Simulation summary

Task: estimate the PBEsol ΔSCF on r2SCAN geometries result for the (H_i–Ca_La) defect complex in rhombohedral perovskite lanthanum aluminate (charge 0, atom: Ca with 1 H at 2.26 Å, 11 O at 2.42 to 2.98 Å and 2 Al at 3.05 to 3.06 Å, part of the defect) (remark: such values missed their lab check, which had only other elements).
Answer: ΔE_B(Ca 2p) relative to Ca_La (q = -1) -0.07 eV

Task: estimate the PBEsol ΔSCF on r2SCAN geometries result for the (F_i–O_F) defect complex in fluorite calcium fluoride (charge 0, atom: Ca with 7 F at 2.29 to 2.34 Å and 1 O at 2.67 Å, 2.7 Å from the defect) (remark: such values missed their lab check, which had only other elements; the ground state's spin is unsure).
Answer: Ca 2p core-level shift relative to the perfect crystal 0.20 eV

Task: estimate the r2SCAN ΔSCF result for the (V_O–Ca_Y) defect complex in C-type yttrium oxide (charge -1, on the Y site with 6 O at 2.28 Å, atom: Ca with 5 O at 2.33 to 2.37 Å, part of the defect) (remark: such values missed their lab check, which had only other elements).
Answer: ΔE_B(Ca 2p) relative to Ca_Y (q = -1) -0.47 eV, initial-state contribution to the Ca 2p core-level shift relative to substitutional Ca on the Y site in charge state -1 0.09 eV and final-state component of the Ca 2p CLS (vs. Ca_Y with q = -1) -0.56 eV